Calculated properties

Crystal  Symmetry  Case  Functional  Result
Al3InN4  P3m1  -  GGA-PBEsol  calculated widest band gap in the vicinity of the Fermi level 1.385 eV; calculated occupied-unoccupied gap 1.385 eV
PtS2  P-3m1  sheet, 1 layer  GGA-PBEsol  conduction band minimum below the vacuum level 4.37 eV